According to revPBE, BaSrTi₂Te₆ [P6̄m2] has an electronic density of states near the Fermi level (within about 0.4 eV) of 0.479 states/eV per atom. At the AM05 level, Nb_{Zr} in Zr₂N [P4₂/mnm] (25% Nb) shows an electronic density of states near the Fermi level (within about 0.4 eV) of 0.468 states/eV per atom. At the DFT (PBE) level, a neutral Zn-on-Ti antisite in TiZnGa2 [P4/mmm] (32-atom cell) shows an electronic density of states near the Fermi level (within about 0.4 eV) of 0.400 states/eV per atom. According to PBE+D3(BJ), NbMoSe₂S₂ [P6̄m2] has an electronic density of states near the Fermi level (within about 0.4 eV) of 0.394 states/eV per atom. At the DFT (r2SCAN) level, NbWB₄ [P6̄m2] shows an electronic density of states near the Fermi level (within about 0.4 eV) of 0.236 states/eV per atom. At the DFT (PBE) level, Ge_{B} (next to 4 N) in B₄N₃As [Pmm2] (6.25% Ge) (remark: doubtful) shows an electronic density of states near the Fermi level (within about 0.4 eV) of 0.070 states/eV per atom. According to DFT (PBE), Ni_{Co} (site 2 of 2) in TaWCo₆ [P6̄m2] (under +0.75% of biaxial strain in the (0001) plane, 8.33% Ni) has an electronic density of states near the Fermi level (within about 0.4 eV) of 0.867 states/eV per atom. At the DFT (r2SCAN) level, W substituting for Hf in HfZrSi2 [Pmc21] (25% W) shows an electronic density of states near the Fermi level (within about 0.4 eV) of 0.362 states/eV per atom. According to DFT (PBE), Cr_{V} in Ti₃V₂Si₃ [P6₃/mcm] (1 in 8) has an electronic density of states near the Fermi level (within about 0.4 eV) of 0.689 states/eV per atom. According to DFT (PBE), a neutral H interstitial in HfTi7Si8 [Pm] (32-atom cell) has an electronic density of states near the Fermi level (within about 0.4 eV) of 0.402 states/eV per atom. At the AM05 level, Mn substituting for Ti in TiPd2Zn [P4/mmm] (25% Mn) shows an electronic density of states near the Fermi level (within about 0.4 eV) of 0.701 states/eV per atom, a spin polarisation of the electronic states near the Fermi level of -2.52 %, a total spin magnetic moment of the cell of 4.565 μ_B and a largest local spin magnetic moment μ_spin of 3.833 μ_B. At the vdW-DF-cx level, IrCu4Al5 [P4/m] shows an electronic density of states near the Fermi level (within about 0.4 eV) of 0.234 states/eV per atom.